First-principles data

Q: What does r2SCAN+rVV10 give for tricarbonyl(trimethylenemethane)ruthenium adsorbed on a full inhibitor layer of bis(dimethylamino)dimethylsilane (bound by SiMe2(NMe2)2 + H* → SiC4H12N* + C2H7N; 2.0 per nm²), less one molecule per cell, on a-MoO₃ surface (4.1 OH nm⁻²) representing the native oxide of molybdenum (lateral cell area: 1.46 nm²) (remark: one patch of a glass that a learned potential made; the reference layer relaxed to a lower form)?
A: The shortest distance from the molecule's C to the surface's O is 3.03 Å, the height of the precursor's Ru above the undisturbed layer's top heavy atom is -1.5 Å and the net Bader charge of the adsorbed molecule is 0.00 e.

Task: estimate the transition-state theory on r2SCAN+rVV10 result for the reaction MoCl5 → MoCl4* + Cl* at a full inhibitor layer of pinacolborane (bound by HBpin → BC6H12O2* + ½ H2; 2.7 per nm²) on bare tungsten(110) (1.48 nm² supercell, gas pressure 10 Pa) (remark: not checked against measurements; each molecule is taken to wait as the bound ion; from a constrained structure, not a true saddle; the adsorbed precursor is ionized, so this holds only at about one per cell; the inhibitors move aside, over an unknown barrier; the rate leaves out the wait in a deeper state, so may be far too fast; the top may be a constrained point on the way into the layer; with estimated vibrations).
Answer: Arrhenius activation energy of the reaction from the adsorbed state (400 °C) 1.13 eV, log10 of the prefactor of the reaction from the adsorbed state in s⁻¹ (400 °C) 12.2 and log10 of the rate constant of the reaction from the adsorbed state in s⁻¹ (400 °C) 3.7

Q: What does transition-state theory on optB88-vdW//r2SCAN+rVV10 give for the reaction O-H* + Hf(MeCp)2Me(OMe) → O-Hf(MeCp)2(OMe)* + CH4 (Hf(MeCp)2Me(OMe) = methoxo(methyl)bis(methylcyclopentadienyl)hafnium) on O-terminated TiN(111) with 1 ML O on the sites of the next N layer and H on 1/3 of the O atoms (1.62 nm² supercell, gas pressure 10 Pa) (remark: r2SCAN+rVV10 missed its lab check on sticking probabilities; a lower path may exist)?
A: The log10 of the net rate per site in s⁻¹, ignoring competing reactions (150 °C) is 1.2, the log10 of the net rate per site in s⁻¹, ignoring competing reactions (250 °C) is 0.4, the log10 of the net rate per site in s⁻¹, ignoring competing reactions (350 °C) is -0.2 and the log10 of the net rate per site in s⁻¹, ignoring competing reactions (450 °C) is -0.7.

Q: What does transition-state theory on r2SCAN+rVV10 give for the reaction O-H* + Hf(NMe2)4 → O-Hf(NMe2)3* + HNMe2 (Hf(NMe2)4 = tetrakis(dimethylamido)hafnium) at a full inhibitor layer of FC6H4NH2 (bound by FC6H4NH2 + OH* → C6H5NF* + H2O; 3.3 per nm²) on a-HfO₂ with a surface OH coverage of 6.7 per nm² (1.19 nm² supercell, gas pressure 10 Pa) (remark: not checked against measurements; a surface atom is drawn up, over an unknown barrier; from a constrained structure, not a true saddle; one patch of a glass that a learned potential made; the inhibitors move aside, over an unknown barrier; with estimated vibrations)?
A: The log10 of the net rate per site in s⁻¹, ignoring competing reactions (150 °C) is -8.8, the log10 of the net rate per site in s⁻¹, ignoring competing reactions (250 °C) is -8.2 and the log10 of the net rate per site in s⁻¹, ignoring competing reactions (350 °C) is -7.7.

Task: estimate the transition-state theory on optB88-vdW//r2SCAN+rVV10 result for (1-ethyl-1,4-cyclohexadiene)(ethylbenzene)ruthenium adsorbed on a full inhibitor layer of acetylacetone (enol) (bound by Hacac → C5H7O2* + ½ H2; 2.7 per nm²), less one molecule per cell, on bare Cu(111) (1.48 nm² cell, gas at 10 Pa) (remark: not checked against measurements; the inhibitors move aside, over an unknown barrier; with estimated vibrations).
Answer: log10 of the equilibrium fractional coverage by the intact molecule, ignoring reactions (250 °C) -2.8

Task: estimate the transition-state theory on rev-vdW-DF2//r2SCAN+rVV10 result for the reaction O-[C3H9Si]* + HfCl4 → O-HfCl3* + [C3H9Si]Cl at a full inhibitor layer of (dimethylamino)trimethylsilane (bound by SiMe3(NMe2) + H* → SiC3H9* + C2H7N; 2.8 per nm²) on native cobalt oxide, modelled as wurtzite CoO(0001) with 5.7 bridging OH/nm² (1.40 nm² supercell, gas pressure 10 Pa) (remark: not checked against measurements; other bonds change too; this method nearly closes the oxide's gap; with estimated vibrations).
Answer: log10 of the net rate per site in s⁻¹, ignoring competing reactions (150 °C) -15.7, log10 of the net rate per site in s⁻¹, ignoring competing reactions (250 °C) -13.2 and log10 of the net rate per site in s⁻¹, ignoring competing reactions (350 °C) -11.5

Task: estimate the rev-vdW-DF2//r2SCAN+rVV10 result for bis(ethylcyclopentadienyl)ruthenium adsorbed on a full inhibitor layer of aniline (bound by aniline + OH* → C6H6N* + H2O; 4.3 per nm²), less one molecule per cell, on a-InGaZnO₄ with a surface OH coverage of 6.9 per nm² (lateral cell area: 1.16 nm²) (remark: not checked against measurements; crowded by its periodic images; one patch of a glass that a learned potential made; the slab has a lower form).
Answer: molecular adsorption energy (negative if bound) -0.84 eV

Task: estimate the optB88-vdW//r2SCAN+rVV10 result for the reaction Ru(acac)3 → Ru(acac)2* + acac* (Ru(acac)3 = tris(acetylacetonato)ruthenium) on a-Al₂O₃ with a surface OH coverage of 7.2 per nm² (lateral cell area: 2.22 nm²) (remark: not checked against measurements; one patch of a glass that a learned potential made; the slab has a lower form).
Answer: reaction energy (from the separated reactants to the adsorbed products) -0.50 eV

Q: What does transition-state theory on rev-vdW-DF2//r2SCAN+rVV10 give for the reaction Ru(PhEt)(Et-chd) → C16H21Ru* + H* (by C-H scission; Ru(PhEt)(Et-chd) = (1-ethyl-1,4-cyclohexadiene)(ethylbenzene)ruthenium) on a-WO₃ surface (4.1 OH nm⁻²) representing the native oxide of tungsten (1.46 nm² supercell, gas pressure 10 Pa) (remark: this method missed its lab check on sticking probabilities; a lower path may exist; an electron probably moves on adsorption; crowded by its periodic images; one patch of a glass that a learned potential made; the adsorbed molecule is an ion; the path was followed in a higher electronic state; with estimated vibrations)?
A: The log10 of the rate constant of the reaction from the adsorbed state in s⁻¹ (250 °C) is 0.3.

Q: What does transition-state theory on optB88-vdW//r2SCAN+rVV10 give for the reaction O-H* + Ru(acac)3 → O-Ru(acac)2* + Hacac (Ru(acac)3 = tris(acetylacetonato)ruthenium) at a full inhibitor layer of (dimethylamino)trimethylsilane (bound by SiMe3(NMe2) + H* → SiC3H9* + C2H7N; 2.8 per nm²), less one molecule per cell, on amorphous SiO2 with 4.1 OH per nm² (1.45 nm² cell, gas at 10 Pa) (remark: not checked against measurements; from a constrained structure, not a true saddle; one patch of a glass that a learned potential made; the slab has a lower form; the top may be a constrained point on the way into the layer; with estimated vibrations)?
A: The log10 of the reaction probability per collision (250 °C) is -14.5.

Q: What does transition-state theory on optB88-vdW//r2SCAN+rVV10 give for the reaction Hf(NMe2)4 → Hf(NMe2)3* + NMe2* (Hf(NMe2)4 = tetrakis(dimethylamido)hafnium) at a full inhibitor layer of pentanenitrile (bound by BuCN → C5H8N* + ½ H2; 2.5 per nm²) on bare Ru(0001) (1.57 nm² cell, gas at 10 Pa) (remark: not checked against measurements; an unconfirmed saddle; the inhibitors move aside, over an unknown barrier; with estimated vibrations)?
A: The log10 of the rate constant of the reaction from the adsorbed state in s⁻¹ (250 °C) is -4.3.

Task: estimate the transition-state theory on optB88-vdW//r2SCAN+rVV10 result for the reaction Mo(NMe2)4 → C8H23MoN4* + H* (by C-H scission; Mo(NMe2)4 = tetrakis(dimethylamido)molybdenum) on amorphous RuO₂ film on Ru(0001) bearing 3.8 OH/nm² (model of the native oxide on Ru) (1.57 nm² supercell, gas pressure 10 Pa) (remark: r2SCAN+rVV10 missed its lab check on sticking probabilities; includes a change of the surface's moments; includes a rearrangement of the surface; its electronic state is in doubt; one patch of a glass that a learned potential made; with estimated vibrations).
Answer: log10 of the rate constant of the reaction from the adsorbed state in s⁻¹ (250 °C) 5.3